Task: estimate the r2SCAN+rVV10 result for sphalerite-structure GaN:Dy (33.3 at.% of cations) (zero stress, one Ga$_{32}$Dy$_{16}$N$_{48}$ special quasirandom structure (SQS)) (remark: not checked against measurements).
Answer: lattice parameter a 4.737 angstrom